First-principles data

r²SCAN run on K2NiF4-type Rb2NiF4 finished: density ρ = 4.43 g/cc, energy relative to the most stable decomposition products = -13 meV per atom, cohesive energy = 4.08 eV atom⁻¹
r²SCAN run on Nd4PdO7 [P-1] finished: density ρ = 7.33 g/cc, energy relative to the most stable decomposition products = 4 meV per atom
r²SCAN run on Hf7Pd16AgSn8 [Fm-3m] finished: density ρ = 11.84 g/cc, energy relative to the most stable decomposition products = 50 meV per atom, cohesive energy = 5.03 eV atom⁻¹, D(EF) = 0.31 per eV per atom
r²SCAN run on triclinic Cu16Zn7FeSn8Se24S8 [P1, #1] finished: density ρ = 5.41 g/cc, energy relative to the most stable decomposition products = 20 meV per atom, cohesive energy = 3.41 eV atom⁻¹
r2SCAN+rVV10 run on Y4C7 [P21/c] finished: density ρ = 4.62 g/cc, energy relative to the most stable decomposition products = -31 meV per atom, cohesive energy = 6.95 eV atom⁻¹, D(EF) = 0.01 per eV per atom
r²SCAN run on hexagonal Zr5Rh3 [P6_3/mcm, #193] finished: density ρ = 8.26 g/cc, energy relative to the most stable decomposition products = 19 meV per atom, cohesive energy = 6.24 eV atom⁻¹, D(EF) = 0.84 per eV per atom
r²SCAN run on Nd5AsS4 [I4/mmm] finished: density ρ = 6.25 g/cc, energy relative to the most stable decomposition products = 9 meV per atom, D(EF) = 0.41 per eV per atom
r²SCAN run on tetragonal NiRhAs [P4/nmm, #129] finished: density ρ = 9.98 g/cc, energy relative to the most stable decomposition products = -40 meV per atom, D(EF) = 0.14 per eV per atom; vs observed: density = 10.19 g/cm³ (zaccariniite, Cu2Sb type, calculated from X-ray cell)
r²SCAN run on tetragonal Pr2ZnBi4 [P-4m2, #115] finished: density ρ = 9.28 g/cc, energy relative to the most stable decomposition products = 16 meV per atom, D(EF) = 0.31 per eV per atom
r²SCAN run on cubic AcS [Fm-3m, #225] finished: density ρ = 7.59 g/cc, cohesive energy = 5.54 eV atom⁻¹, D(EF) = 0.535 per eV per atom
r²SCAN run on La2Pd4Cu3 [Cmce] finished: density ρ = 9.19 g/cc, energy relative to the most stable decomposition products = 59 meV per atom, cohesive energy = 4.53 eV atom⁻¹, D(EF) = 0.38 per eV per atom
r²SCAN run on rhombohedral MgScGaO4 [R3m, #160] finished: density ρ = 4.29 g/cc, energy relative to the most stable decomposition products = 50 meV per atom, cohesive energy = 5.80 eV atom⁻¹
r2SCAN+rVV10 run on monoclinic Hg2InBi5 [Cm, #8] finished: density ρ = 10.91 g/cc, energy relative to the most stable decomposition products = 118 meV per atom, cohesive energy = 2.00 eV atom⁻¹, D(EF) = 0.34 per eV per atom
r2SCAN+rVV10 run on cubic La3MgO [Pm-3m, #221] finished: density ρ = 5.72 g/cc, energy relative to the most stable decomposition products = -32 meV per atom, cohesive energy = 4.80 eV atom⁻¹, D(EF) = 0.70 per eV per atom
r2SCAN+rVV10 run on SiSe2 [P21/c] finished: density ρ = 3.80 g/cc, energy relative to the most stable decomposition products = -500 meV per atom, cohesive energy = 3.91 eV atom⁻¹; vs observed: SiSe2 (Ibam): density = 3.65 g/cm³; SiSe2 (phase not stated): cohesive energy = 3.61 eV per atom (heats of formation)
LDA run on cubic V8C7 [P4_332, #212] finished: density ρ = 5.96 g/cc, energy relative to the most stable decomposition products = 3 meV per atom, D(EF) = 0.46 per eV per atom; vs observed: density = 5480 kg/m³ (cubic)